Relaxed structures from a DFT study of Gd on Al's site in ScAl7N8 (Cm)

They can include metastable forms and reference structures, such as a clean host or a free molecule. Learned potentials proposed many of the starting structures, and made any amorphous part.

A periodic cell (Al27GdN32Sc4, charge -1, atomic moments summing to 0.6 μB), relaxed in r2SCAN with forces of up to 0.30 eV/Å left:
64
Lattice="-5.0116 6.3218 5.4805 5.0116 6.3218 -5.4805 -5.0257 6.3218 -5.484" pbc="T T T"
Al 0.002 11.053 -8.167
N -0.686 9.492 -7.432
Al -2.55 9.483 -7.326
Al -2.482 12.643 -7.304
N -0.573 12.643 -7.29
Al -2.549 15.803 -7.326
Sc -0.036 9.416 -5.48
Al -4.991 9.464 -5.462
N -3.073 9.492 -5.478
N 2.063 9.462 -5.465
N -2.979 12.642 -5.481
Al -4.991 15.822 -5.461
N -3.073 15.793 -5.478
Sc -5.049 12.643 -5.424
Al -2.476 11.067 -4.557
Al -2.476 14.218 -4.558
Al -2.563 7.905 -4.495
Al 2.632 7.943 -4.515
N -5.536 8.007 -4.453
N -5.633 10.923 -4.543
N -0.606 11.151 -4.522
N -5.633 14.362 -4.542
N -5.535 17.279 -4.453
N -0.756 7.971 -4.293
Al -5.028 11.003 -2.794
Al 0.019 11.056 -2.777
Al -5.027 14.283 -2.792
N -3.128 4.729 -2.658
Al -0.012 4.73 -2.657
N 1.91 4.762 -2.732
Al -5.009 7.911 -2.687
N -3.129 7.913 -2.658
Al -0.012 7.912 -2.656
N 1.911 7.881 -2.732
N -3.092 11.055 -2.734
N -3.091 14.231 -2.736
N -5.695 12.642 -2.188
N -5.696 9.472 -1.952
N -0.553 12.643 -2.014
N -0.634 6.321 -1.872
Al -7.547 12.643 -1.897
Al -2.403 12.643 -1.912
Al -2.456 3.15 -1.807
N -0.545 3.113 -1.783
Al -2.523 6.321 -1.809
Al -2.456 9.492 -1.807
N -0.545 9.529 -1.782
Gd -4.905 12.648 -0.137
Al -5.006 6.32 0.031
N -3.049 6.321 0.039
Sc -5.048 9.544 0.001
N -2.949 9.503 0.015
N -7.98 12.643 -0.022
N -2.622 12.643 -0.007
Sc -0.093 12.643 -0.019
Al -2.481 4.712 0.935
Al -2.481 7.93 0.935
N -5.618 7.811 0.958
Al -2.379 11.021 0.966
Al -7.575 11.059 0.986
N -5.767 10.992 1.186
N -3.112 4.721 2.728
Al -4.992 7.907 2.704
N -3.112 7.921 2.728

A periodic cell (Al27GdN32Sc4, charge +1, atomic moments summing to 0.8 μB), relaxed in r2SCAN with forces of up to 0.14 eV/Å left:
64
Lattice="-5.0116 6.3218 5.4805 5.0116 6.3218 -5.4805 -5.0257 6.3218 -5.484" pbc="T T T"
Al 0.018 11.037 -8.173
N -0.64 9.45 -7.41
Al -2.519 9.469 -7.323
Al -2.459 12.636 -7.304
N -0.547 12.635 -7.288
N 2.25 6.315 -5.468
N 2.053 9.446 -5.468
Al -4.98 9.455 -5.472
N -3.051 9.493 -5.474
Sc -0.014 9.53 -5.469
N -2.987 12.636 -5.488
Al -4.98 15.817 -5.47
N -3.05 15.781 -5.474
N -5.626 10.927 -4.563
N -5.625 14.345 -4.561
Al -2.561 7.933 -4.488
Al 2.621 7.921 -4.516
N -5.538 7.995 -4.46
Al -2.483 11.081 -4.548
N -0.609 11.173 -4.495
Al -2.481 14.191 -4.548
N -5.537 17.277 -4.46
N -0.704 8.014 -4.329
Al -4.989 10.989 -2.836
Al -4.988 14.283 -2.835
N -3.105 4.71 -2.671
Al 0.039 4.69 -2.652
N 1.943 4.744 -2.722
Al -4.995 7.912 -2.693
N -3.106 7.918 -2.671
Al 0.038 7.94 -2.652
N 1.942 7.885 -2.722
N -3.085 11.053 -2.729
Al 0.026 11.064 -2.75
N -3.084 14.22 -2.73
N -5.653 12.635 -2.196
N -0.626 6.315 -1.965
N -0.564 12.636 -1.966
N -5.652 9.499 -1.93
Al -7.544 12.636 -1.915
Al -2.433 12.636 -1.871
Al -2.446 3.133 -1.808
N -0.533 3.107 -1.79
Al -2.525 6.314 -1.833
Al -7.531 9.483 -1.842
Al -2.447 9.496 -1.808
N -0.534 9.521 -1.789
Al -4.982 6.313 0.031
N -3.028 6.315 0.021
Sc -0.025 6.314 0.001
Sc -5.026 9.419 0.012
N -2.958 9.505 0.012
N -7.879 12.636 -0.008
Gd -5.08 12.639 -0.043
Sc -0.022 12.636 0
Al -2.473 4.706 0.929
Al -2.472 7.924 0.929
N -5.619 7.776 0.985
Al -7.569 11.018 0.992
Al -2.389 11.03 0.964
N -5.711 10.938 1.15
N -3.096 4.72 2.729
Al -4.983 7.886 2.73
N -3.094 7.909 2.73

A periodic cell (Al27GdN32Sc4), relaxed in r2SCAN with forces of up to 0.18 eV/Å left:
64
Lattice="-5.0116 6.3218 5.4805 5.0116 6.3218 -5.4805 -5.0257 6.3218 -5.484" pbc="T T T"
Al 0.013 10.983 -8.2
N -0.653 9.43 -7.443
Al -2.522 9.468 -7.348
Al -2.499 12.574 -7.262
Al -2.586 15.867 -7.274
N -0.626 12.386 -7.149
N -2.927 6.342 -5.493
Al 0.019 6.325 -5.48
N -3.03 9.479 -5.481
Sc -0.03 9.513 -5.516
N 2.028 9.515 -5.511
Sc -5.05 12.633 -5.449
N -2.998 12.638 -5.443
Al 0.023 12.587 -5.396
Al -4.998 15.81 -5.422
N -3.071 15.814 -5.422
Al -2.386 7.894 -4.561
Al 2.479 7.913 -4.616
N -0.504 7.829 -4.51
N -5.601 10.93 -4.481
Al -2.485 11.068 -4.524
Al -2.477 14.21 -4.54
N -5.62 14.318 -4.496
N -5.608 17.316 -4.482
N -0.614 11.122 -4.446
Al -4.98 14.241 -2.751
N -3.085 4.748 -2.724
N 1.921 4.732 -2.743
Al 0.035 4.774 -2.748
Gd -5.07 7.916 -2.728
N -2.843 7.921 -2.73
Al 0.055 7.893 -2.727
N 2.023 7.888 -2.719
N -3.089 11.037 -2.715
Al -4.994 11.11 -2.715
Al 0.029 11.084 -2.73
N -3.077 14.244 -2.729
N -0.649 12.642 -1.978
N -0.534 3.187 -1.885
N -0.558 6.32 -1.914
Al -2.52 12.644 -1.852
Al -2.443 3.172 -1.842
Al -2.439 6.31 -1.831
Al -2.367 9.5 -1.814
N -0.456 9.5 -1.793
N -5.753 9.732 -1.774
Al -7.453 12.661 -1.845
N -5.546 12.693 -1.841
Al 0.038 3.177 -0.061
Sc 0.019 12.618 -0.076
N -3.018 6.316 0.016
N -2.931 9.487 -0.011
N -3.063 12.616 -0.01
Sc -5.011 9.535 0.064
N -0.683 1.664 0.693
Al -2.463 4.715 0.949
Al -2.472 7.919 0.94
Al -7.487 11.095 0.948
Al -2.458 11.058 0.94
N -5.606 7.803 0.957
N -5.619 11.204 1.006
N -3.096 4.786 2.747
Al -5.006 7.886 2.727
N -3.102 7.887 2.742

A periodic cell (Al27GdN32Sc4, charge +2), relaxed in r2SCAN with forces of up to 0.18 eV/Å left:
64
Lattice="-5.0116 6.3218 5.4805 5.0116 6.3218 -5.4805 -5.0257 6.3218 -5.484" pbc="T T T"
Al 0.051 10.938 -8.229
N -0.655 9.429 -7.439
Al -2.53 9.462 -7.354
Al -2.557 12.548 -7.259
Al -2.608 15.868 -7.294
N -0.64 12.285 -7.1
N -2.952 6.344 -5.501
Al 0.034 6.329 -5.478
Al -4.954 9.519 -5.545
N -3.005 9.487 -5.482
Sc -0.073 9.502 -5.496
N 1.992 9.52 -5.507
Sc -5.058 12.64 -5.446
N -2.999 12.642 -5.444
Al -5.001 15.817 -5.439
N -3.049 15.822 -5.444
N -5.692 8.04 -4.729
Al -2.423 7.886 -4.553
Al 2.467 7.94 -4.614
N -0.519 7.808 -4.492
N -5.608 10.928 -4.477
Al -2.496 11.076 -4.52
Al -2.468 14.223 -4.545
N -5.607 14.334 -4.486
N -5.587 17.338 -4.496
N -0.621 11.153 -4.439
N 1.914 4.721 -2.752
N -3.072 4.743 -2.725
Al 0.026 4.763 -2.746
Gd -5.161 7.836 -2.662
N -2.91 7.909 -2.725
Al 0.065 7.882 -2.721
N 2.052 7.875 -2.716
N -3.083 11.04 -2.716
Al -4.976 11.127 -2.73
Al 0.045 11.066 -2.719
Al -4.956 14.231 -2.749
N -3.065 14.246 -2.737
N -0.643 12.642 -2.005
N -0.532 3.171 -1.868
N -0.552 6.317 -1.912
Al -2.522 12.648 -1.867
Al -2.446 3.167 -1.833
Al -2.439 6.307 -1.833
Al -2.381 9.491 -1.824
N -0.459 9.484 -1.809
N -5.749 9.725 -1.828
Al -7.454 12.664 -1.846
N -5.539 12.687 -1.829
N -3.006 6.326 0.014
N -2.913 9.496 -0.011
Sc -4.984 9.559 0.046
N -3.026 12.636 -0.009
Al -4.946 6.282 0.128
Al -2.478 4.719 0.94
N -5.595 7.834 0.933
Al -2.46 7.927 0.943
Al -7.496 11.107 0.944
Al -2.446 11.065 0.938
N -5.621 11.203 1.003
N -3.089 4.787 2.739
Al -4.991 7.9 2.708
N -3.094 7.887 2.737
Sc -5.011 6.333 5.395

A periodic cell (Al27GdN32Sc4, charge -2), relaxed in r2SCAN with forces of up to 0.40 eV/Å left:
64
Lattice="-5.0116 6.3218 5.4805 5.0116 6.3218 -5.4805 -5.0257 6.3218 -5.484" pbc="T T T"
Al 0.062 11.002 -8.218
N -0.599 9.433 -7.535
Al -2.456 9.502 -7.404
Al -2.472 12.592 -7.258
Al -2.574 15.849 -7.272
N -0.583 12.4 -7.156
N -2.755 9.626 -5.563
Sc -4.898 6.483 -5.487
Sc -0.244 9.535 -5.519
N 1.844 9.553 -5.531
Al -4.892 9.295 -5.448
Sc -5.028 12.574 -5.435
N -2.974 12.669 -5.437
Al -4.977 15.847 -5.422
N -3.054 15.801 -5.418
Al -2.593 7.917 -4.57
Al 2.182 7.897 -4.619
N -0.539 7.815 -4.488
N -5.568 10.839 -4.48
Al -2.416 11.135 -4.512
Al -2.444 14.223 -4.534
N -5.569 14.312 -4.526
N -5.562 17.386 -4.506
N -0.561 11.205 -4.397
Gd -5.066 7.931 -2.902
N 1.957 4.758 -2.764
Al -4.925 14.236 -2.776
N -3.042 4.741 -2.719
Al 0.07 4.733 -2.717
Al -0.022 7.886 -2.699
N 1.94 7.885 -2.671
N -3.053 11.045 -2.711
Al -4.963 11.095 -2.724
Al 0.067 11.111 -2.692
N -3.026 14.237 -2.721
N -2.748 7.923 -2.628
N -0.535 6.275 -1.89
Al -7.414 12.636 -1.88
N -5.524 12.69 -1.904
N -0.607 12.658 -1.92
Al -2.432 3.16 -1.778
N -0.495 3.157 -1.829
Al -2.412 6.304 -1.811
Al -2.334 9.508 -1.79
N -0.438 9.528 -1.781
N -5.733 9.724 -1.783
Al -2.491 12.65 -1.797
N -7.755 12.568 -0.067
N -2.965 6.305 0.04
Sc -4.946 9.518 0.038
N -2.868 9.5 0.022
Al -5.132 12.616 0
N -3.212 12.562 -0.038
Al -4.93 6.283 0.074
N -1.082 1.631 0.638
Al -2.463 4.648 0.936
Al -2.417 7.915 0.939
Al -2.432 11.116 0.921
N -5.568 7.815 0.967
Al -7.448 11.055 0.951
N -5.592 11.124 1.042
N -3.065 4.764 2.737
Al -4.98 7.888 2.743
N -3.067 7.892 2.736

A periodic cell (Al27GdN32Sc4, charge -2, atomic moments summing to 1.2 μB), relaxed in r2SCAN with forces of up to 0.20 eV/Å left:
64
Lattice="-5.0116 6.3218 5.4805 5.0116 6.3218 -5.4805 -5.0257 6.3218 -5.484" pbc="T T T"
Al 0.032 11.037 -8.247
N -0.637 9.448 -7.463
Al -2.504 9.474 -7.347
Al -2.58 15.868 -7.278
Al -2.524 12.558 -7.242
N -0.695 12.298 -7.1
Al -4.985 9.502 -5.509
N -3.008 9.484 -5.467
N 1.99 9.532 -5.492
Sc -0.062 9.571 -5.52
Sc -4.94 6.306 -5.393
N -3.029 12.645 -5.418
Al -5.002 15.8 -5.434
N -3.078 15.802 -5.416
Al 2.469 7.926 -4.601
N -0.49 7.843 -4.533
Al -2.383 7.867 -4.546
N -5.593 10.948 -4.477
Al -2.467 11.092 -4.502
Al -2.498 14.21 -4.494
N -5.606 14.313 -4.486
N -5.644 17.252 -4.501
N -0.602 11.186 -4.424
Al 0.032 4.747 -2.764
N -3.043 4.722 -2.712
N 1.908 4.721 -2.734
Gd -5.038 7.836 -2.665
N -2.758 7.931 -2.716
Al 0.035 7.895 -2.74
N 1.995 7.878 -2.701
N -3.073 11.045 -2.693
Al -4.987 11.107 -2.709
Al 0.025 11.118 -2.701
Al -4.974 14.248 -2.736
N -3.082 14.241 -2.682
N -0.541 6.305 -1.934
Al -7.435 12.647 -1.854
N -0.627 12.64 -1.885
N -5.532 12.699 -1.855
Al -2.434 3.166 -1.804
N -0.524 3.197 -1.843
Al -2.42 6.308 -1.835
Al -2.36 9.494 -1.792
N -0.446 9.502 -1.8
N -5.788 9.776 -1.807
Al -2.488 12.646 -1.802
N -2.961 6.303 0.03
Sc -0.049 6.311 0.027
Sc -4.994 9.404 0.007
N -2.9 9.49 0.009
N -7.85 12.638 -0.038
Al -5.007 12.629 0.002
N -3.081 12.621 0.017
Al -4.978 6.382 0.062
N -0.735 1.722 0.697
Al -2.46 7.921 0.941
Al -7.443 11.076 0.947
Al -2.474 11.053 0.945
Al -2.46 4.71 0.963
N -5.586 11.162 0.989
N -5.666 7.798 1.096
N -3.106 4.789 2.744
Al -5.008 7.876 2.806
N -3.091 7.888 2.751

A periodic cell (Al27GdN32Sc4, charge -4), relaxed in r2SCAN with forces of up to 0.34 eV/Å left:
64
Lattice="-5.0116 6.3218 5.4805 5.0116 6.3218 -5.4805 -5.0257 6.3218 -5.484" pbc="T T T"
Al 0.052 11.028 -8.233
N -0.564 9.43 -7.561
Al -2.434 9.473 -7.365
Al -2.474 12.571 -7.205
N -0.604 12.364 -7.101
N 1.859 9.613 -5.579
Sc -4.961 6.499 -5.51
Sc -0.247 9.512 -5.511
N -2.455 9.598 -5.51
Sc -5.02 12.514 -5.431
N -2.964 12.644 -5.387
Al -4.968 15.845 -5.419
N -3.046 15.832 -5.379
N 3.751 7.866 -4.782
Al 1.974 7.864 -4.628
Al -2.968 7.992 -4.63
N -5.536 14.281 -4.566
N -0.014 7.789 -4.47
N -5.592 10.773 -4.498
Al -2.341 11.115 -4.491
Al -2.411 14.227 -4.508
N -5.579 17.341 -4.501
N -0.487 11.215 -4.382
Gd -5.247 7.909 -2.855
Al -4.925 14.233 -2.805
N 1.941 4.741 -2.737
N -3.073 4.807 -2.749
Al 0.042 4.771 -2.73
Al 0.063 7.899 -2.651
N -2.754 7.961 -2.698
N -3.054 11.03 -2.743
Al -4.958 11.068 -2.745
Al 0.087 11.116 -2.68
N -3.046 14.238 -2.724
N 2.003 7.893 -2.534
N -0.652 12.622 -1.967
N -5.515 12.687 -1.954
N -0.645 3.262 -1.918
N -0.537 6.309 -1.882
Al -2.421 6.358 -1.857
Al -7.407 12.683 -1.882
Al -2.518 3.217 -1.832
Al -2.334 9.504 -1.822
N -0.425 9.532 -1.778
Al -2.498 12.628 -1.818
Al -7.554 9.557 -1.737
N -5.714 9.767 -1.723
Al -0.153 2.804 -0.1
N -3.211 12.446 -0.101
N -7.664 12.648 -0.061
N -2.945 6.324 0.015
N -2.842 9.476 -0.003
Al -5.126 12.592 -0.033
Al -4.907 6.303 0.104
Sc -4.916 9.524 0.08
Al -2.477 4.653 0.925
Al -2.384 7.914 0.906
Al -2.422 11.091 0.914
N -5.54 7.826 1.018
Al -7.446 11.12 0.956
N -5.598 11.144 1.039
N -3.009 7.91 2.677
N -3.047 4.779 2.758
Al -4.933 7.913 2.914

A periodic cell (Al27GdN32Sc4, charge -4, atomic moments summing to 1 μB), relaxed in r2SCAN with forces of up to 0.39 eV/Å left:
64
Lattice="-5.0116 6.3218 5.4805 5.0116 6.3218 -5.4805 -5.0257 6.3218 -5.484" pbc="T T T"
Al 0.077 11.052 -8.248
N -0.548 9.441 -7.578
Al -2.408 9.487 -7.397
Al -2.469 12.568 -7.21
N -0.605 12.347 -7.093
N -2.483 9.607 -5.551
N 1.857 9.615 -5.567
Sc -4.943 6.469 -5.49
Sc -0.248 9.522 -5.526
Sc -5.031 12.539 -5.436
N -2.966 12.648 -5.392
Al -4.975 15.834 -5.423
N -3.053 15.828 -5.38
N 3.762 7.867 -4.825
Al 1.982 7.87 -4.632
Al -2.963 8.024 -4.606
N -5.551 14.287 -4.554
N -0.027 7.795 -4.484
N -5.638 10.842 -4.502
Al -2.355 11.115 -4.499
Al -2.423 14.225 -4.511
N -5.59 17.323 -4.517
N -0.501 11.211 -4.382
Gd -5.271 7.925 -2.872
N 1.948 4.744 -2.751
Al -4.945 11.043 -2.764
Al -4.916 14.231 -2.798
N -3.037 4.766 -2.733
Al 0.052 4.751 -2.713
N -2.735 7.948 -2.701
Al 0.051 7.889 -2.664
N -3.037 11.039 -2.74
Al 0.078 11.111 -2.68
N -3.03 14.235 -2.717
N 2.004 7.892 -2.551
N -0.633 12.628 -1.954
N -0.57 3.216 -1.851
Al -2.43 6.345 -1.863
N -0.541 6.296 -1.888
Al -7.399 12.672 -1.876
N -5.509 12.679 -1.947
Al -2.473 3.193 -1.802
Al -2.34 9.499 -1.832
N -0.427 9.523 -1.781
Al -2.486 12.629 -1.812
Al -7.569 9.56 -1.741
N -5.734 9.781 -1.711
N -3.208 12.447 -0.099
N -7.69 12.651 -0.053
Al -0.107 2.866 0.027
N -2.972 6.34 0.008
N -2.858 9.471 -0.01
Al -5.112 12.587 -0.031
Al -4.921 6.297 0.095
Sc -4.927 9.525 0.071
Al -2.501 4.679 0.924
Al -2.398 7.915 0.911
Al -2.427 11.084 0.905
N -5.552 7.826 1.015
Al -7.446 11.116 0.96
N -5.597 11.138 1.052
N -3.026 7.908 2.696
N -3.06 4.784 2.759
Al -4.948 7.899 2.86

A periodic cell (Al27GdN32Sc4, charge -3, atomic moments summing to 0.6 μB), relaxed in r2SCAN with forces of up to 0.25 eV/Å left:
64
Lattice="-5.0116 6.3218 5.4805 5.0116 6.3218 -5.4805 -5.0257 6.3218 -5.484" pbc="T T T"
Al 0.077 11.04 -8.246
N -0.548 9.442 -7.569
Al -2.406 9.496 -7.392
Al -2.475 12.57 -7.218
N -0.604 12.367 -7.114
N 1.874 9.606 -5.568
Sc -4.963 6.452 -5.461
Sc -0.236 9.522 -5.518
N -2.484 9.6 -5.543
Sc -5.028 12.535 -5.429
N -2.973 12.644 -5.403
Al -4.976 15.831 -5.425
N -3.054 15.831 -5.391
N 3.764 7.863 -4.791
Al 1.983 7.866 -4.618
Al -2.905 7.999 -4.626
N -0.047 7.796 -4.476
N -5.611 10.814 -4.478
Al -2.354 11.117 -4.504
Al -2.436 14.228 -4.53
N -5.554 14.283 -4.547
N -5.586 17.328 -4.513
N -0.5 11.216 -4.381
Gd -5.214 7.908 -2.86
Al -4.913 14.235 -2.794
Al 0.052 4.747 -2.713
N 1.945 4.744 -2.749
N -3.036 4.772 -2.735
Al 0.063 7.892 -2.655
N -2.769 7.956 -2.71
N -3.043 11.039 -2.74
Al -4.952 11.086 -2.732
Al 0.084 11.119 -2.676
N -3.026 14.233 -2.728
N 2.003 7.892 -2.553
N -0.557 3.179 -1.854
Al -2.424 6.347 -1.858
N -0.541 6.296 -1.883
Al -7.406 12.67 -1.876
N -5.517 12.695 -1.928
N -0.607 12.661 -1.943
Al -2.481 3.188 -1.814
Al -2.338 9.502 -1.822
N -0.433 9.528 -1.783
Al -7.56 9.556 -1.75
Al -2.477 12.635 -1.815
N -5.717 9.77 -1.736
N -3.196 12.454 -0.098
N -7.721 12.648 -0.061
Al -0.185 2.885 0.016
N -2.962 6.332 0.016
N -2.857 9.468 -0.003
Al -5.096 12.591 -0.021
Al -4.918 6.293 0.084
Sc -4.928 9.536 0.06
Al -2.498 4.672 0.931
Al -2.403 7.914 0.925
Al -2.43 11.081 0.91
N -5.563 7.827 0.972
Al -7.451 11.113 0.954
N -5.602 11.142 1.051
N -3.05 7.911 2.718
N -3.053 4.782 2.758
Al -4.97 7.896 2.774

A periodic cell (Al27GdN32Sc4, charge -3, atomic moments summing to 1.7 μB), relaxed in r2SCAN with forces of up to 0.17 eV/Å left:
64
Lattice="-5.0116 6.3218 5.4805 5.0116 6.3218 -5.4805 -5.0257 6.3218 -5.484" pbc="T T T"
Al 0.015 11.037 -8.274
N -0.637 9.435 -7.486
Al -2.495 9.488 -7.36
Al -2.488 12.566 -7.25
N -0.679 12.197 -7.027
N 1.937 6.315 -5.476
N -2.995 9.519 -5.483
N 1.978 9.547 -5.501
Al -4.963 9.563 -5.531
Sc -0.078 9.607 -5.542
Al -4.996 15.779 -5.46
N -3.026 12.654 -5.425
N -3.07 15.807 -5.428
Sc -5.007 6.329 -5.325
N -0.513 7.866 -4.56
Al 2.498 7.937 -4.605
Al -2.41 7.891 -4.548
N -5.595 11.005 -4.507
Al -2.46 11.112 -4.505
Al -2.465 14.212 -4.523
N -5.619 14.305 -4.5
N -5.649 17.194 -4.528
N -0.605 11.185 -4.383
Al 0.026 4.761 -2.798
Al 0.032 7.905 -2.771
Al -4.974 14.249 -2.756
N -3.051 4.724 -2.731
N 1.901 4.73 -2.742
N -2.809 7.929 -2.733
N 1.985 7.891 -2.718
N -3.074 11.067 -2.702
Al 0.018 11.12 -2.669
Al -4.98 11.152 -2.743
N -3.078 14.247 -2.702
Gd -5.145 7.801 -2.647
N -0.566 6.319 -1.977
N -0.527 3.228 -1.857
Al -2.448 6.32 -1.853
N -5.792 9.844 -1.868
N -5.542 12.722 -1.856
Al -2.438 3.178 -1.815
Al -7.57 9.541 -1.805
Al -2.407 9.483 -1.798
N -0.474 9.49 -1.81
N -0.625 12.646 -1.85
Al -7.45 12.653 -1.838
Al -2.483 12.658 -1.812
N -2.982 6.316 0.024
Sc -0.043 6.34 -0.022
Sc -5.056 9.378 -0.046
N -2.938 9.492 0.005
Al -5.002 12.646 -0.011
N -7.901 12.658 -0.022
Al -4.996 6.379 0.094
N -0.717 1.813 0.659
Al -2.477 7.931 0.938
Al -7.454 11.091 0.934
Al -2.474 11.059 0.94
Al -2.466 4.727 0.959
N -5.595 11.174 0.957
N -5.641 7.793 1.15
N -3.117 4.798 2.748
Al -4.998 7.885 2.846
N -3.088 7.895 2.762

A periodic cell (Al27GdN32Sc4, charge -1, atomic moments summing to 0.6 μB), relaxed in r2SCAN with forces of up to 0.46 eV/Å left:
64
Lattice="-5.0116 6.3218 5.4805 5.0116 6.3218 -5.4805 -5.0257 6.3218 -5.484" pbc="T T T"
Al 0.009 10.977 -8.201
N -0.66 9.428 -7.44
Al -2.527 9.477 -7.345
Al -2.519 12.566 -7.253
Al -2.609 15.891 -7.266
N -0.672 12.327 -7.149
N -2.912 6.347 -5.493
Al 0.014 6.315 -5.47
Al -4.985 9.507 -5.527
N -3.023 9.495 -5.478
N 2.019 9.525 -5.495
Sc -0.04 9.556 -5.51
N -3.034 12.652 -5.437
Al -5.024 15.822 -5.425
N -3.103 15.823 -5.417
Al -2.375 7.903 -4.567
Al 2.487 7.921 -4.616
N -0.493 7.846 -4.523
N -5.6 10.934 -4.471
Al -2.479 11.097 -4.522
N -0.608 11.188 -4.462
Al -2.513 14.223 -4.519
N -5.613 14.327 -4.483
N -5.607 17.329 -4.474
Al 0.024 4.769 -2.766
N -2.803 7.926 -2.754
N 1.906 4.731 -2.739
N -3.084 4.752 -2.722
Al 0.058 7.902 -2.737
N 2.026 7.896 -2.713
N -3.09 11.044 -2.707
Al -5 11.127 -2.708
Al 0.011 11.108 -2.74
Al -4.983 14.245 -2.738
N -3.091 14.253 -2.699
Gd -5.067 7.907 -2.641
N -0.54 3.205 -1.859
N -0.553 6.325 -1.933
N -0.655 12.645 -1.944
Al -2.447 3.183 -1.824
Al -2.437 6.326 -1.837
Al -2.375 9.492 -1.803
N -0.457 9.51 -1.808
N -5.808 9.797 -1.785
Al -2.522 12.65 -1.832
Al -7.452 12.666 -1.843
N -5.549 12.706 -1.837
N -2.966 6.311 0.026
Sc -0.059 6.317 0.029
Al -4.972 6.383 0.039
Sc -4.969 9.425 0.022
N -2.868 9.511 0.015
N -3.067 12.627 0.003
N -0.678 1.673 0.689
Al -2.464 7.926 0.942
Al -7.467 11.088 0.941
Al -2.464 4.719 0.962
Al -2.458 11.075 0.952
N -5.61 11.181 0.988
N -5.673 7.805 1.053
N -3.119 4.806 2.748
N -3.109 7.895 2.749
Al -5.022 7.896 2.765
Sc -4.979 6.308 5.429

A periodic cell (Al27GdN32Sc4, charge +1, atomic moments summing to 0.8 μB), relaxed in r2SCAN with forces of up to 0.26 eV/Å left:
64
Lattice="-5.0116 6.3218 5.4805 5.0116 6.3218 -5.4805 -5.0257 6.3218 -5.484" pbc="T T T"
Al 0.039 10.934 -8.226
N -0.658 9.423 -7.441
Al -2.53 9.46 -7.349
Al -2.548 12.557 -7.266
Al -2.603 15.879 -7.286
N -0.641 12.285 -7.103
N -2.936 6.344 -5.494
Al 0.026 6.336 -5.473
N -3.024 9.483 -5.482
Sc -0.047 9.507 -5.507
N 2.014 9.516 -5.51
N -2.995 12.636 -5.449
Al -4.996 15.814 -5.435
N -3.059 15.82 -5.437
N -5.696 8.017 -4.748
Al -2.404 7.893 -4.551
Al 2.475 7.925 -4.621
N -0.515 7.827 -4.498
N -5.606 10.932 -4.48
Al -2.491 11.068 -4.521
Al -2.474 14.217 -4.546
N -5.612 14.328 -4.495
N -5.6 17.325 -4.489
N -0.62 11.135 -4.442
Al 0.03 4.767 -2.75
Al -4.969 14.235 -2.752
N -3.077 4.747 -2.727
N 1.92 4.723 -2.75
Gd -5.135 7.853 -2.661
N -2.88 7.918 -2.725
Al 0.062 7.891 -2.727
N 2.044 7.885 -2.717
N -3.084 11.042 -2.715
Al -4.979 11.136 -2.727
Al 0.032 11.081 -2.724
N -3.07 14.245 -2.736
N -0.642 12.647 -1.983
N -0.532 3.181 -1.878
N -0.551 6.32 -1.918
Al -2.516 12.648 -1.857
Al -2.443 3.169 -1.838
Al -2.432 6.312 -1.838
Al -2.374 9.496 -1.819
N -0.458 9.494 -1.803
N -5.752 9.748 -1.811
Al -7.455 12.666 -1.844
N -5.544 12.694 -1.832
Al 0.052 3.188 -0.061
N -3.012 6.321 0.01
Sc -0.03 6.319 0.034
N -2.925 9.492 -0.011
N -3.047 12.629 -0.01
Al -4.959 6.268 0.126
Sc -4.994 9.548 0.059
Al -2.471 4.716 0.944
N -5.6 7.816 0.941
Al -2.463 7.925 0.939
Al -7.486 11.101 0.941
Al -2.454 11.063 0.934
N -5.615 11.202 0.999
N -3.097 4.792 2.741
Al -4.999 7.893 2.718
N -3.098 7.887 2.735
Sc -4.995 6.315 5.403
